crystal  symmetry  method  result
NaO₄PbV  P2₁/m  r2SCAN + SOC  valence-band spin splitting 0.00 meV; coefficient α of the SOC-induced valence-band spin splitting 0.00 eV Å; spin-orbit-induced spin splitting in the conduction band 0.00 meV; conduction-band spin-splitting constant α 0.00 eV Å
SrCuAs  P63/mmc  r2SCAN + SOC  valence-band spin splitting 0.00 meV; coefficient α of the SOC-induced valence-band spin splitting 0.00 eV Å; spin-orbit-induced spin splitting in the conduction band 0.00 meV; conduction-band spin-splitting constant α 0.00 eV Å
Br₄Nb  C2/m  r2SCAN + SOC  valence-band spin splitting 0.00 meV; coefficient α of the SOC-induced valence-band spin splitting 0.00 eV Å; spin-orbit-induced spin splitting in the conduction band 0.00 meV; conduction-band spin-splitting constant α 0.00 eV Å
ScAlCl6  C2  r2SCAN + SOC  valence-band spin splitting 0.00 meV; spin-orbit-induced spin splitting in the conduction band 7 meV
PdSi₆₄  R3̄m  r2SCAN + SOC  valence-band spin splitting 0.00 meV; coefficient α of the SOC-induced valence-band spin splitting 0.00 eV Å; spin-orbit-induced spin splitting in the conduction band 0.00 meV; conduction-band spin-splitting constant α 0.00 eV Å
C18H10F12I2N2  P-1  r2SCAN + SOC  valence-band spin splitting 0.00 meV; coefficient α of the SOC-induced valence-band spin splitting 0.00 eV Å; spin-orbit-induced spin splitting in the conduction band 0.00 meV; conduction-band spin-splitting constant α 0.00 eV Å
CsF₆InPb  Imma  r2SCAN + SOC  valence-band spin splitting 0.00 meV; coefficient α of the SOC-induced valence-band spin splitting 0.00 eV Å; spin-orbit-induced spin splitting in the conduction band 0.00 meV; conduction-band spin-splitting constant α 0.00 eV Å
As₄Ru  P1̄  r2SCAN + SOC  valence-band spin splitting 0.00 meV; coefficient α of the SOC-induced valence-band spin splitting 0.00 eV Å; spin-orbit-induced spin splitting in the conduction band 0.00 meV; conduction-band spin-splitting constant α 0.00 eV Å